Computed values

[DFT-PBEsol] AgTiS2 in P63/mmc, (10-11) surface: surface energy = 0.56 J/m²
[DFT (r2SCAN)] Sc4Co2Cd2In3 in #10, (10-1) slab: surface energy = 1.07 J/m²
[r2SCAN+rVV10] δ-Sb2Te, (0001) slab: surface energy = 0.21 J/m²
[DFT (r2SCAN)] Mo2AlSi3 in #151, (2-1-13) slab: surface energy = 2.32 J/m²